DFT results

amorphous Ga-Zn-O with Ga:Zn = 1:5, Zn atom (neighbours O at 1.94, 1.96 and 1.99 Å; H at 1.75 Å; nearest metal Zn at 2.77 Å; 1.75 Å from the defect) at interstitial H (charge 0; as H on metal; nearest metals Zn at 1.7 Å, Zn at 1.7 Å, Zn at 2.4 Å, Ga at 3.0 Å and Ga at 3.3 Å)
functional: DFT (r2SCAN)
remark: a learned potential made the glass; the isotropic part lacks core polarization; this form is never the stable one in HSE06
a_iso(⁶⁷Zn): -13.3 MHz
principal ⁶⁷Zn hyperfine coupling constant of smallest magnitude: 2.1 MHz
⁶⁷Zn hyperfine tensor eigenvalue of second-largest magnitude: -17.2 MHz
largest-magnitude principal component of the zinc-67 hyperfine interaction: -24.8 MHz

amorphous In-Zn-O with In:Zn = 1:3, Zn atom (neighbours O at 1.91, 1.98, 1.99 and 2.05 Å; H at 2.24 Å; nearest metal Zn at 2.70 Å; 2.24 Å from the defect) at interstitial H (charge 0; as H on metal; nearest metals Zn at 1.7 Å, Zn at 2.0 Å, Zn at 2.2 Å, Zn at 2.7 Å and Zn at 2.8 Å)
functional: LAK on r2SCAN geometries
remark: a learned potential made the glass; the structure isn't a minimum in HSE06; the isotropic part lacks core polarization; this form is never the stable one in HSE06
a_iso(⁶⁷Zn): -16.0 MHz
principal ⁶⁷Zn hyperfine coupling constant of smallest magnitude: -14.5 MHz
⁶⁷Zn hyperfine tensor eigenvalue of second-largest magnitude: -16.3 MHz
largest-magnitude principal component of the zinc-67 hyperfine interaction: -17.2 MHz